Simulation summary

* InGaZnO4 (amorphous), O atom (neighbours Ga at 1.92 Å (which has 4 O), Ga at 1.94 Å (4 O), Zn at 1.99 Å (5 O), In at 2.28 Å (6 O); 2.47 Å from the defect) at an O vacancy (charge +2; the missing O was bonded to 2 In and 1 Ga; nearest metals Ga at 2.4 Å, In at 2.5 Å, In at 2.5 Å, Ga at 3.0 Å and Zn at 3.1 Å), 1 eV broadening, energy scale calibrated to ZnO's measured peak: r2SCAN with half a core hole (remark: not checked against measurements; a learned potential made the glass) O K-edge XAS peak cross-section (1st of 3 peaks) 1.64 Mb, peak absorption cross section at the oxygen K edge (2nd peak out of 3) 0.77 Mb, O K-edge XAS peak height (absolute cross section, 3rd of 3 peaks) 0.54 Mb
* amorphous multicomponent oxide with In, Ga and Zn cations in a mole ratio of 1:1:4, O atom (neighbours Zn at 1.87 Å (which has 3 O), Zn at 2.02 Å (5 O), Zn at 2.06 Å (4 O), Zn at 2.14 Å (5 O)), defect-free, quenched sample 1, 1 eV broadening, energy scale calibrated to ZnO's measured peak: LAK with a full core hole on r2SCAN geometries (remark: not checked against measurements; a learned potential made the glass) O K-edge XAS peak cross-section (1st of 4 peaks) 0.90 Mb, peak absorption cross section at the oxygen K edge (2nd peak out of 4) 0.78 Mb, O K-edge XAS peak height (absolute cross section, 3rd of 4 peaks) 0.70 Mb, O K-edge absorption cross section at the 4th of 4 peaks 0.46 Mb